mono-H-terminated Si(100)-(2×1) (one H bonded to each dimer atom), etch step (*Si)2(*SiH)SiH + F(g) → (*Si)2(*SiH)Si• + HF(g) (F• taking H), surface area of 1.18 nm² per cell; r²SCAN+rVV10 (remark: this method missed its lab check on barriers; no saddle was found; semilocal DFT tends to lower or remove radicals' barriers); activation energy referenced to the starting configuration of the path 0.00 eV; E_a,overall (largest rise from any state to a later one, incl. desorption) 0.18 eV
amorphous HfO2 with 6.7 F per nm², etch step *HfF4 + *O + HF(g) + H2O(g) → *HfF4-F + *O-H + H2O(g) (HF splitting its H-F bond over HfF4 and O, with H2O as the proton's relay), at a site where one Hf atom starts bonded to O at 1.96, O at 2.03, O at 2.03, F at 2.16, F at 2.18, F at 2.25, F at 2.43 Å, 1.19 nm² cell; RPBE//r²SCAN+rVV10 (remark: not checked against measurements; a barrierless path may exist; a higher saddle may lie on the way; one patch of a glass that a learned potential made; one site of one small amorphous model; the saddle covers only a later part of the step; the surface is metastable, as it has a lower form); barrier height measured from the adsorbed state -0.12 eV; energy of the TS referenced to the separated reactants -0.75 eV
β-phase Si₃N₄(0001) with surface group densities of 6.0 nm⁻² (NH₂) and 6.0 nm⁻² (NH), reaction N-H* + ZnEt2 → N-ZnEt* + C2H6 (first ligand exchange), A = 1.50 nm² per surface cell; HSE06-D3(BJ)//r²SCAN+rVV10 (remark: r2SCAN+rVV10 missed its lab check on barriers); ΔE‡ (from the adsorbed state) 1.30 eV; apparent barrier referenced to separated reactants 0.53 eV; reverse barrier from the adsorbed products 1.78 eV; E_a,overall incl. desorption (largest energy increase from any state to a later one) 1.30 eV
α-cristobalite SiO2(101) with 4.9 single silanols per nm², reaction O-Zr(C5H5)(NMe2)2* + H → O-Zr(C5H5)(NMe2)* + HNMe2 (ligand's removal by a hydrogen atom; following O-H* + ZrCp(NMe2)3 → O-Zr(C5H5)(NMe2)2* + HNMe2; the grafted Zr is bonded to one O of the surface), 1.63 nm² cell; r²SCAN+rVV10 (remark: not checked against measurements; the surface has already gained unpaired spins); ΔE‡ (from the adsorbed state) 0.15 eV
SnF₄ (001), ligand transfer F* + SiCl4 → Cl* + SiFCl3, which hands Cl to a top Sn atom (originally bonded to 6 F), surface area of 1.65 nm² per cell; r²SCAN+rVV10 (remark: this method missed its lab check on barriers); barrier height measured from the adsorbed state 1.01 eV; energy of the TS referenced to the separated reactants 0.65 eV; reverse barrier from the adsorbed products 1.91 eV; E_a,overall (largest rise from any state to a later one, incl. desorption) 1.01 eV
amorphous InGaZnO4 with 6.9 OH per nm², etch step *In + *OH + HCl(g) + H2O(g) → *In-Cl + H2O(g) + H2O(g) (HCl turning OH into H2O, with H2O as the proton's relay, with its Cl going to In), 1.16 nm² cell; r²SCAN+rVV10 (remark: not checked against measurements; no saddle was found; one patch of a glass that a learned potential made; the barrier from the intact adsorbed state is unknown; the surface is metastable, as it has a lower form); activation energy referenced to the starting configuration of the path 0.00 eV; E_a,overall (largest rise from any state to a later one, incl. desorption) 1.12 eV
H-covered Si₀.₅Ge₀.₅(100)-(2×1) in which both atoms of every dimer carry one H each, reaction Si-H* + Hf(NMe2)4 → Si-Hf(NMe2)3* + HNMe2 (Hf(NMe2)4 = tetrakis(dimethylamido)hafnium), A = 1.22 nm² per cell; optB88-vdW//r²SCAN+rVV10 (remark: r2SCAN+rVV10 missed its lab check on barriers; a lower path may exist; one random arrangement of the alloy); barrier height measured from the adsorbed state 0.56 eV; transition-state energy referenced to the reactants at infinite separation -0.31 eV
4H-polytype SiC, (0001̄) surface with bilayer steps, remaining dangling bonds terminated by H, reaction F* + H* → HF(g) (recombinative desorption) at an atom of a step's edge and the lower terrace's nearest (Si-F and C-H), A = 2.62 nm² per surface cell; RPBE//r²SCAN+rVV10 (remark: r2SCAN+rVV10 missed its lab check on barriers; a state with two lone dangling bonds may have a lower, spin-polarized form; the saddle may be that of another motion); E_act 4.53 eV; reverse barrier from the adsorbed products 0.03 eV; E_a,overall incl. desorption (largest energy increase from any state to a later one) 4.53 eV